First-principles data

DD-r²SCANH with spin-orbit coupling predicts that Cd3Ga2As2Se2S (Pmn21) has a DD-r2SCANH minimum direct gap minus fundamental gap of 0.00 eV.
DD-r²SCANH with spin-orbit coupling predicts that In4As3P (Pmm2) has a DD-r2SCANH minimum direct gap minus fundamental gap of 0.00 eV.